DFT-PBEsol predicts that monoclinic SnBi2FeO6(0 1 0) surface [#14] (thickness t = 9.0 Å) has a γ_surf of 0.68 J m-2.